r2SCAN-D4/SMD//B3LYP-D4 predicts that aqueous cleavage of the Hf-O bond in Hf(OH)₃-OAl(OH)₂(H₂O) (cluster model of doped or mixed HfO₂) by H₂O₂ with its O-O bond intact (3 further explicit waters, etchant at 1 mol/L, a path on which the metal first binds the new group) (remark: this method missed its lab check; includes the metal's uptake of water; the metal may hold too few waters; forms with a further bridge, which can be much lower, were left out) has a Gibbs energy of the product complex relative to the separated reactants (25 °C) of -90.4 kJ/mol.